First-principles data

According to PET-OMat-S (machine-learned potential), ordered Ge0.5Sn0.5Se0.5Te0.5 (R3m, rhombohedral) has a ΔH_f of -0.26 eV/atom. According to PBE, SbGa4As5 (Cm) has a ΔH_f of -0.21 eV/atom.